DFT results

A15 Nb$_3$Ge / LDA / N(E) within ~0.4 eV of E$_F$: 1.124 states/eV per atom
Pr2O2S [P-3m1], (11-20) surface, 3.9 Å film / HISS / largest local spin magnetic moment μ$_{spin}$: 1.852 μ_B
Mg3RhAg2 [P4/mmm], Mn substituting for Mg (13-fold site), 1 in 12 / r²SCAN / cell parameter a: 3.157 Å / length of lattice vector c: 10.12 Å / mean dopant–neighbour distance over the 13 closest atoms: 2.876 Å / ΔV$_{atom}$/V$_{atom}$: -0.410 %
ZrS$_3$ [P2$_1$/m], cobalt-for-sulfur substitution (Co$_{S}$) (site 1 of 3), 1 out of 24 / HSEsol (remark: doubtful) / calculated largest spacing between adjacent energy levels near the Fermi level: 0.581 eV [experimental value: undoped ZrS3 (monoclinic, P21/m): optical gap = 2.17 eV (single crystal, optical transmission)]